DFT results

Compound  Space group  Case  Method  Remark  Result  expt.
Sc$_{4}$GaN$_{5}$  C2/m  -1% (100) biaxial strain  PBE  -  mean atomic volume 11.1 Å³/atom  -
MgEr2Ni2  P4/mbm  -  PBE  -  lattice parameter a 7.276 Å; lattice parameter c 3.701 Å  -
W$_{2}$Mo$_{2}$S$_{5}$Se$_{3}$  Cm  applied [001]–[010] shear of +2.25%  LDA  -  computed E$_{gap}$ 0.76 eV  -
RbAlPBr  Cc  +1.5% (100) biaxial strain  PBEsol  doubtful  harmonic average of the effective mass of holes over crystal directions 2.105 mₑ  -
TaNbC$_{2}$  P$\bar{6}$m2  -  PET-MAD-S 1.6 (machine-learned potential)  -  mean atomic volume 13.1 Å³/atom  -
ZrSiC2  P63mc  +2.4% biaxial strain in the (0001) plane, other dimensions held  PBEsol  -  harmonic average of the effective mass of holes over crystal directions 0.841 mₑ; E(ε) − E(0) 16.28 meV/atom; average of the two in-plane principal stresses (tension taken as positive) 8.189 GPa  -
Co$_{2}$ZrSnH$_{6}$  Amm2  FM state  PBE  -  enthalpy of formation -0.05 eV/atom  -
IrCu$_{2}$Al$_{3}$  Fmm2  at the lattice parameters of CoCu$_{2}$Al$_{3}$  PBEsol  -  computed E$_{gap}$ 0.00 eV  -
CsLiCoF$_{4}$  P4/mmm  pressurized to 1.5 GPa  PBE  -  mean atomic volume 16.3 Å³/atom  -
SnSi$_{3}$C$_{2}$Ge$_{2}$  Cm  uniaxial [100] strain of +1%  GFN1-xTB (tight binding)  -  DOS near E$_{F}$ (about ±0.2 eV) 0.049 states/eV per atom  -
Pb$_{2}$SSe  P3m1  -  PBEsol+U  -  mean atomic volume 33.1 Å³/atom  -
ZnPbZr$_{2}$S$_{6}$  Pmm2  -  PBEsol  -  effective mass of electrons 0.65 mₑ  -
fresnoite-type V$_{3}$Tl$_{2}$O$_{8}$  -  -  r2SCAN  -  max. atomic spin moment m$_{s}$ 0.960 μ_B  -
fct iron platinum  -  +1.5% (001) biaxial strain  PET-OMat-S (machine-learned potential)  without LO-TO splitting  highest phonon wavenumber at q = 0 (without LO–TO splitting) 241 cm⁻¹  -
IrCo2Cu2Al10  P4mm  +3% biaxial strain in the (001) plane, other dimensions held  PBEsol  -  DOS near E$_{F}$ (about ±0.4 eV) 0.460 states/eV per atom; E(ε) − E(0) 19.94 meV/atom  -
YScAlN$_{3}$  C2/m  -  PET-OMAD-S (machine-learned potential)  -  mean atomic volume 11.4 Å³/atom  -
HfGeO4  Cmmm  -  LAK  -  computed direct band gap 2.501 eV  -
ZrHfTi$_{2}$O$_{8}$  P$\bar{1}$  -  r2SCAN+rVV10  doubtful: it includes the strain energy of another functional's geometry  enthalpy of formation -3.61 eV/atom  -
CaMg$_{2}$Bi$_{2}$  P$\bar{3}$m1  +1% (0001) biaxial strain, out-of-plane dimension fixed  PBEsol  -  lowest q = 0 optical phonon frequency ν$_{opt}$ (minus sign if imaginary) 55.86 cm⁻¹  -
SbTaO$_{4}$  Cmmm  -  PBEsol  -  effective mass of electrons 0.39 mₑ  -
LaZrBr$_{2}$  R3m  -0.5% (0001) biaxial strain  PBE+D3(BJ)  -  out-of-plane strain normal to (0001) 0.278 %  -
TaRuIrCo  Pmmm  uniaxial [100] strain of -1.6%  PET-OMat-S (machine-learned potential)  -  mean atomic volume 14.0 Å³/atom  -
Ga2Pt  P4/mmm  -  WC  -  DOS near E$_{F}$ (about ±0.2 eV) 0.511 states/eV per atom; mean carrier speed at the Fermi energy 6.978 10⁵ m/s  -
Cs2MnS2  Ibam  -  PBEsol  -  total magnetic moment per atom 1.00 Bohr magnetons per atom  -
InBiPBr  -  freestanding sheet, biaxial in-plane strain ε = +4%  HSE06  doubtful: the gap is so narrow that the bands may be crossed or inverted  computed E$_{gap}$ 0.10 eV  -
WC-type niobium(III) nitride  -  +3% (0001) biaxial strain, out-of-plane dimension fixed  PBEsol  -  DOS near E$_{F}$ (about ±0.2 eV) 0.137 states/eV per atom; E(ε) − E(0) 45.20 meV/atom; average of the two in-plane principal stresses (tension taken as positive) 21.46 GPa  -
B$_{4}$N$_{3}$P  P$\bar{4}$3m  -  optB88-vdW  -  mean atomic volume 7.4 Å³/atom  -
argutite (germanium(IV) oxide)  -  +1% (001) biaxial strain  PBEsol  -  lattice parameter a 4.471 Å; lattice parameter c 2.869 Å; ρ 6.058 g/cm3; average nearest-neighbor distance 1.883 Å; minimum distance from O to its nearest neighbors 1.883 Å; maximum distance from O to its first-shell neighbors 1.941 Å  unstrained GeO2 (rutile structure, P42/mnm): density 6.279 g/cm³ (298 K); unstrained GeO2 (rutile, P42/mnm): a = 4.403, c = 2.865 Å
Pt$_{5}$SSe$_{6}$Te$_{3}$  P3m1  -1% (0001) biaxial strain  r2SCAN+D3(BJ)  -  DOS near E$_{F}$ (about ±0.4 eV) 0.306 states/eV per atom; E(ε) − E(0) 1.636 meV/atom; average of the two in-plane principal stresses (tension taken as positive) -1.319 GPa  -
TaNbVN$_{3}$  P$\bar{6}$m2  P$\bar{6}$m2 ordered phase, 0% dissimilar pairs  LDA  -  mean atomic volume 9.8 Å³/atom  -
FeCd$_{13}$  C2/m  uniaxial [010] strain of -3%  PBEsol  doubtful  total magnetic moment per atom 0.14 Bohr magnetons per atom  -
bismuth monophosphide  R3m  -  rVV10  without LO-TO splitting  highest phonon wavenumber at q = 0 (without LO–TO splitting) 221 cm⁻¹  -